Calculated properties

At the transition-state theory on rev-vdW-DF2//r2SCAN+rVV10 level, H2O adsorbed on a full inhibitor layer of diethyl sulfide (bound by Et2S → C2H5S* + C2H5*; 2.7 per nm²) on clean W(110) surface (1.48 nm² of surface per supercell) (remark: r2SCAN+rVV10 missed its lab check on layers' densities and losses; the reference surface relaxed to a lower form) shows a base-10 logarithm of the rate constant for desorption of the intact molecule in s⁻¹ at 150 °C of 12.8.
According to HSE06-D3(BJ)//r2SCAN+rVV10, dicarbonyl(cyclopentadienyl)cobalt adsorbed on a full inhibitor layer of acetic acid (bound by AcOH + OH* → C2H3O2* + H2O; 0.7 per nm²) on SiOCH, modeled as methylated amorphous SiO₂ with 2.8 Si-CH₃ and 1.4 OH per nm² (1.45 nm² of surface per supercell) (remark: not checked against measurements; one patch of a glass that a learned potential made; the slab may have a lower form) has an adsorption energy for molecular (undissociated) adsorption, negative if favourable of -0.77 eV.
According to transition-state theory on HSE06-D3(BJ)//r2SCAN+rVV10, the reaction Ru(dmbd)(CO)3 → Ru(dmbd)(CO)2* + CO (Ru(dmbd)(CO)3 = tricarbonyl(2,3-dimethylbutadiene)ruthenium) on chlorinated monoclinic HfO2(-111), with 2.3 terminal Cl and 6.9 bridging Cl per nm² (1.31 nm² cell, gas at 10 Pa) (remark: r2SCAN+rVV10 missed its lab check on sticking probabilities; includes the strain of a crowded layer) has an Arrhenius activation energy of the reaction from the adsorbed state at 250 °C of 1.71 eV, a log10 of the rate constant from the adsorbed state in s⁻¹ at 250 °C of -2.4, a log10 of the back-reaction rate constant in s⁻¹ at 250 °C of 7.9 and a log10 of the reaction probability per impingement at T = 250 °C of -14.5.
According to r2SCAN+rVV10, a full inhibitor layer of chlorotrimethylsilane (bound by SiMe3Cl → SiC3H8Cl* + ½ H2) on clean Ru(0001) surface (A = 1.57 nm², θ = 2.5 molecules nm⁻²) (remark: a molecule has in effect broken) has an A_vdW/A_surface, with A_vdW the area covered by the molecules' van der Waals spheres of 0.87, a widest opening diameter of 1.7 Å and a ⟨z_top⟩ of the adsorbed molecules relative to the surface of 5.0 Å.
According to r2SCAN+rVV10, an inhibitor layer of 3-hexyne (bound by hexyne + H* → C6H11*) on TiN(111), with a full layer of O in the places of the next N, and H on one O in three (1.62 nm² cell) (remark: this method missed its lab check on layers' densities and losses) has a ΔE_rxn per added molecule, 0 → 0.6 nm⁻² of -1.43 eV.
According to r2SCAN+rVV10, the reaction C5H14NSi* → CH2* + C4H12NSi* at a full inhibitor layer of (dimethylamino)trimethylsilane (bound by SiMe3(NMe2) → SiC5H14N* + ½ H2; 1.9 per nm²) on clean Cu(110) surface (1.08 nm² of surface per supercell) (remark: the saddle may be that of another motion) has a Si–C separation at the saddle point for the bond that breaks of 3.37 Å, a lower bound on the imaginary frequency along the reaction coordinate at the transition state of 98 1/cm and a ΔZPE‡ of -0.07 eV.